crystal  space group  theory  formation energy [eV/atom]
LaIn(BO3)2  R-3c  r²SCAN  -2.79